Compound & Space group & System & Theory & Remark & Result \\
\hline
cubic RuSi & Pm-3m, no. 221 & shear plane (001), shear direction [100], remaining stresses zero & PBEsol & past the first instability in r2SCAN & τ$_{true}$ at shear strain γ = 14% 14.5 GPa; τ$_{true}$ at shear strain γ = 17.5% 18.2 GPa; τ$_{true}$ at shear strain γ = 21% 21.3 GPa; τ$_{true}$ at shear strain γ = 24.5% 23.8 GPa; τ$_{true}$ at shear strain γ = 28% 25.5 GPa; τ$_{true}$ at shear strain γ = 31.5% 26.0 GPa \\
cubic GaP & F-43m, no. 216 & shear plane (111), shear direction [-1-12], remaining stresses zero & r2SCAN & - & τ$_{true}$ at shear strain γ = 35% 13.1 GPa \\